Within r2SCAN, a Zr substitutional on Ti (13-fold site) in Ti4MnAu3 (P4/mmm) (12.5% Zr substitution) (remark: doubtful) is found to have a net spin moment of the cell of 3.589 μB.
A neutral vanadium vacancy (site 2 of 2) in V2CrGaO6 (R3) (40-atom supercell) was studied in r2SCAN+rVV10, where its net spin moment of the cell equals 1 μB and its largest spin moment on one atom equals 2.469 μB.
The neutral H interstitial in La3MnGaS7 (P63) (24-atom supercell) was studied in LDA (remark: not the ground state), where its net spin moment of the cell equals 9 μB and its largest spin moment on one atom equals 4.307 μB.
Within PBEsol, a S substitutional on Br in LiBrF4 (I-4) (25% S substitution) is found to have a net spin moment of the cell of 1 μB and a largest spin moment on one atom of 0.337 μB.
Within r2SCAN+D3(BJ)-ATM, an Ir substitutional on Sr (4-fold site) in SrHfO3 (Cmcm) (site fraction 1/8) is found to have a net spin moment of the cell of 3 μB and a largest spin moment on one atom of 2.054 μB.
A neutral Rb vacancy (site 1 of 3) in ordered Cs0.5Rb1.5CdSn (Pm) (32-atom supercell) was studied in PBEsol (remark: doubtful: the moment doesn't fit the electron count, so bands are partly filled on this k-mesh), where its net spin moment of the cell equals 0.741 μB and its largest spin moment on one atom equals 0.062 μB.
Within PBEsol, a Bi substitutional on Ge in ordered Ge1.5Si1.5N4 (R3) (site fraction 1/6) is found to have a net spin moment of the cell of 0.925 μB and a largest spin moment on one atom of 0.183 μB.
Within PBEsol, a neutral Mn vacancy (site 2 of 2) in MgMn2P2O8F2 (P-1) (30-atom cell) is found to have a net spin moment of the cell of 3 μB and a largest spin moment on one atom of 3.089 μB.
S substituting for O (site 1 of 3) in Rb2NaMnO4 (P21/m) (1 in 16) was studied in r2SCAN, where its net spin moment of the cell equals 8 μB and its largest spin moment on one atom equals 1.549 μB.
Within HSE06, a vanadium substitutional on Au in L12-ordered Au3Cu (site fraction 1/24) (remark: doubtful) is found to have a net spin moment of the cell of 3.045 μB.
A neutral As vacancy (site 1 of 2) in MnHfAs2O8 (I-4m2) (36-atom cell) was studied in PBEsol (remark: not the ground state), where its net spin moment of the cell equals 10 μB and its largest spin moment on one atom equals 3.982 μB.
Within r2SCAN, a Sb substitutional on Te (next to 4 Cd) in MgCd5S4Te2 (P3m1) (site fraction 1/8) (remark: doubtful: the moment doesn't fit the electron count, so bands are partly filled on this k-mesh) is found to have a net spin moment of the cell of 0.556 μB and a largest spin moment on one atom of 0.169 μB.
Within r2SCAN, a neutral O vacancy (site 2 of 2) in MnZnTi2O6 (R3) (40-atom supercell) is found to have a net spin moment of the cell of 20 μB and a largest spin moment on one atom of 4.242 μB.
A neutral F vacancy (next to 1 H and 1 Mn) in K2H2MnOF5 (P21/m) (44-atom supercell) was studied in revPBE0 (remark: not the ground state), where its net spin moment of the cell equals 17 μB and its largest spin moment on one atom equals 4.126 μB.
Within r2SCAN+D3(BJ), Sb substituting for Cd in Mg2CdZnSe4 (P3m1) (1 in 4) (remark: doubtful: the moment doesn't fit the electron count, so bands are partly filled on this k-mesh) is found to have a net spin moment of the cell of 0.889 μB and a largest spin moment on one atom of 0.321 μB.
Cl substituting for Se (site 1 of 7) in ZrSn3SSe7 (P1) (1 in 14) was studied in rVV10 (remark: doubtful), where its net spin moment of the cell equals 0.253 μB and its largest spin moment on one atom equals 0.026 μB.